Calculated properties

HgSb2 in P-3m1 by r2SCAN (remark: on (0001)) -> potential of zero charge in r2SCAN -0.45 V, double layer's capacitance in r2SCAN 13.0 μF/cm²